Calculated properties

Compound & Space group & Functional & Remark & Mean electron mass [m_e] \\
\hline
CaCdOSe & P6₃mc & HSE06 hybrid DFT & - & 0.23 \\
ScPdAs & F4̄3m & WC & - & 0.58 \\
W₃MoSe₄Te₄ & Pmm2 & DFT-LDA & doubtful & 0.69 \\
Ag4Au2TaNbSe3S5 & Pm & r2SCAN meta-GGA & - & 0.42 \\